formula; case; theory; remark; result
P21/c polymorph of ZrO2 with an overall cation-site Al occupancy of 6.25%, a compensating O-site vacancy fraction of 1.56% and the dopants ordered to fill contiguous cation planes one at a time, perpendicular to the polar polymorph's c axis; stress-free, Zr30Al2O63 cell; r2SCAN+rVV10; not checked against measurements; energy relative to the polar Pca21 phase -24.3 meV per formula unit
sapphire (Al2O3); C_{O}, net spin 1 μB at charge +3 and 0 μB at charge +2; DD-r2SCAN; it has rearranged away from the named sites; "transition level above valence band (+3/+2) 3.48 eV; transition level below conduction band (+3/+2) 6.67 eV"